Task: estimate the DFT (r2SCAN) result for RbTaNiAs2 in I-4m2.
Answer: ρ 6.74 g/cm3, formation energy with respect to competing phases -37 meV per atom and cohesive energy 4.39 eV atom⁻¹

Task: estimate the r2SCAN+D3 result for Hg2Cl in R-3m.
Answer: ρ 9.24 g/cm3

Q: What does r2SCAN+rVV10 give for KPdF4 in C2/c?
A: The ρ is 4.29 g/cm3, the formation energy with respect to competing phases is 42 meV per atom and the cohesive energy is 3.58 eV atom⁻¹.

Q: What does DFT (r2SCAN) give for ThVH4 in I4_1/amd?
A: The ρ is 7.82 g/cm3, the formation energy with respect to competing phases is 191 meV per atom, the cohesive energy is 3.60 eV atom⁻¹ and the density of states at the Fermi level is 0.46 per eV per atom.